First-principles data

## Cs<sub>3</sub>KMoWO<sub>8</sub> [No. 156]
DFT-r2SCAN results
lowest zone-center optical phonon frequency (negative if imaginary): 20.46 1/cm

## AgAuSn [No. 216]
DFT-PBEsol results
lowest zone-center optical phonon frequency (negative if imaginary): 110.9 1/cm
λ<sub>e</sub>-ph: 1.004
electron mean free path (EMFP) at 300 K: 5.403 nm

## Sn2S3Se [P-1]
rVV10 results
lowest zone-center optical phonon frequency (negative if imaginary): 59.60 1/cm

## Cu<sub>2</sub>CaSnSSe<sub>3</sub> [No. 8]
DFT-PBEsol results
lowest zone-center optical phonon frequency (negative if imaginary): 36.04 1/cm

## PtNiCuAl<sub>3</sub> [No. 99]
DFT-PBEsol results
lowest zone-center optical phonon frequency (negative if imaginary): 88.57 1/cm

## SrGeSSe [P4/mmm]
DFT-PBEsol results
lowest zone-center optical phonon frequency (negative if imaginary): -180.9 1/cm

## RuCuZn2 [P4/mmm]
DFT-r2SCAN results
lowest zone-center optical phonon frequency (negative if imaginary): 120.6 1/cm
phonon contribution to the basal-plane electrical resistivity at 300 K: 7.130 μΩ·cm
phonon contribution to the c-axis resistivity at 300 K: 12.69 μΩ·cm
λ<sub>e</sub>-ph: 0.168
electron mean free path (EMFP) at 300 K: 16.63 nm

## black orthorhombic CsPbI<sub>3</sub>, (001) in-plane biaxial strain of +1%
DFT-PBEsol results
lowest zone-center optical phonon frequency (negative if imaginary): 16.42 1/cm

## Sc<sub>6</sub>PtAl<sub>2</sub> [No. 189], lattice parameters set to Hf<sub>6</sub>PtAl<sub>2</sub> values
DFT-r2SCAN results
lowest zone-center optical phonon frequency (negative if imaginary): 89.28 1/cm

## Pb<sub>3</sub>Si<sub>4</sub>Ge<sub>7</sub> [No. 160]
DFT-r2SCAN results
remark: metallic, and in good metals electrons carry most of the heat; the lattice part leaves out scattering by electrons, so may be too high
lowest zone-center optical phonon frequency (negative if imaginary): 23.73 1/cm
average κ<sub>L</sub> at 300 K: 8.157 W/(m·K)
κ<sub>lat</sub> ⊥ c at 300 K: 10.67 W/(m·K)
average lattice thermal conductivity of the isotopically pure crystal at 300 K: 8.884 W/(m·K)

## ZrAgGa [No. 12]
SevenNet-0 (machine-learned potential) results
lowest zone-center optical phonon frequency (negative if imaginary): 77.25 1/cm

## Ni<sub>8</sub>N [No. 225]
MACE-MPA-0 (machine-learned potential) results
lowest zone-center optical phonon frequency (negative if imaginary): 111.0 1/cm

## Rb<sub>2</sub>AgRhH<sub>6</sub> [No. 164], (0001) in-plane biaxial strain of -3%
DFT-PBEsol results
lowest zone-center optical phonon frequency (negative if imaginary): 32.70 1/cm
mean clamped-ion dielectric constant: 3.923
n<sub>∞</sub> (orientational average): 1.981
double refraction (n<sub>e</sub> − n<sub>o</sub>): 0.483

## Pt<sub>7</sub>Al [No. 225]
GFN1-xTB (tight binding) results
lowest zone-center optical phonon frequency (negative if imaginary): 76.84 1/cm

## BaCa<sub>2</sub>La [No. 123]
DFT-PBEsol results
lowest zone-center optical phonon frequency (negative if imaginary): 44.56 1/cm

## Cu<sub>2</sub>In [No. 15], (010) in-plane biaxial strain of -1.2%
DFT-HSE06 results
lowest zone-center optical phonon frequency (negative if imaginary): 51.15 1/cm